DFT results

* cubic ZnS (space group F$\bar{4}$3m, no. 216), Cd_Zn at the (111) intrinsic stacking fault, charge state 0: PBEsol on r2SCAN geometries (remark: not checked against measurements) segregation energy at the site closest to the fault plane (negative = bound) -0.020 eV
* one Ru atom occupying the Al lattice site 2.1 Å below the Al/Ru-terminated (110) face of RuAl: rev-vdW-DF2 (remark: this method missed its lab check on pure metals; magnetic, but relaxed without spin; reference state: magnetic, but relaxed without spin) segregation energy relative to the equivalent site 4.2 Å below the surface (negative if this site is favored) -0.01 eV
* δ-Ni$_2$Si(100) slab in which one Si atom 0.6 Å below the Ni-terminated surface is replaced by Ir, shortest axis b, longest axis c: rev-vdW-DF2 (remark: this method missed its lab check on pure metals) segregation energy relative to the equivalent site 3.5 Å below the surface (negative if this site is favored) -0.36 eV
* single Ir-for-Al substitution in the terminating Al plane of NiAl(100): RPBE on rescaled rev-vdW-DF2 geometries (remark: the same calculation in rev-vdW-DF2 missed its lab check on pure metals) segregation energy relative to the equivalent site 5.7 Å below the surface (negative if this site is favored) -1.42 eV
* cubic TiN (space group Fm$\bar{3}$m, no. 225), Pd_Ti at the (111) CTB with a cation twin plane: PBEsol on r2SCAN geometries (remark: not checked against measurements; the reference site may not be converged; a lower structure may be missing) segregation energy at the site closest to the fault plane (negative = bound) -0.544 eV
* cubic Au (space group Fm$\bar{3}$m, no. 225), Al_Au at the (111) CTB: RPBE on rescaled r2SCAN geometries (VASP) (remark: not checked against measurements) segregation energy at the site closest to the fault plane (negative = bound) -0.017 eV
* hexagonal SiC (space group P6$_3$mc, no. 186), Li_i at the (0001) single Shockley SF (3,1), polytype 4H, Zhdanov numbers along the outward normal of the Si face, net charge +1: PBEsol on rescaled r2SCAN geometries (VASP) (remark: not checked against measurements; uncertain by about 0.005 eV from the potential step across the fault) guest–fault segregation energy from the favourable side of the polar fault, lowest site near its centre, negative if bound 0.013 eV
* InN (space group P63mc), Sc on In's site at the inversion domain boundary of the type IDB* on (10-10), charge 0: HSE06 on r2SCAN geometries (remark: not checked against measurements) segregation energy at the site closest to the fault plane (negative = bound) -0.052 eV, minimum segregation energy among sites near the fault, negative if attractive -0.055 eV
* cubic Ag (space group Fm$\bar{3}$m, no. 225), He interstitial at the (111) ISF: PBEsol on rescaled r2SCAN geometries (VASP) (remark: not checked against measurements) defect–fault interaction energy at the energetically preferred fault site, negative if attractive -0.052 eV
* hexagonal Re (space group P6$_3$/mmc, no. 194), Au substituting for Re at the I2 intrinsic stacking fault on (0001): PBEsol on r2SCAN geometries (remark: not checked against measurements) segregation energy at the site closest to the fault plane (negative = bound) 0.211 eV, minimum segregation energy among sites near the fault, negative if attractive 0.034 eV
* Hf (space group P63/mmc), interstitial F at the I2 stacking fault on (0001): PBEsol on r2SCAN geometries (remark: not checked against measurements) defect–fault interaction energy at the energetically preferred fault site, negative if attractive -0.205 eV
* cubic Pt (space group Fm$\bar{3}$m, no. 225), substitutional P on the Pt site at the maximum of the generalized stacking fault energy (GSFE) curve for 1/6[11$\bar{2}$] slip on the (111) plane: DFT-r2SCAN (remark: not checked against measurements; a lower structure may be missing) segregation energy at the site closest to the fault plane (negative = bound) -0.345 eV, Δγ per 1% of sites (dilute random solution estimate) -22.5 mJ/m²